PBEsol run on O at the bcc Mo Σ11 (113)[1-10] symmetric tilt boundary, 1 solute atom per 0.99 nm² (remark: the same calculation in r2SCAN missed its lab check) finished: minimum segregation energy over all sites, relative to an interstitial site in bulk Mo (negative if bound) = -2.40 eV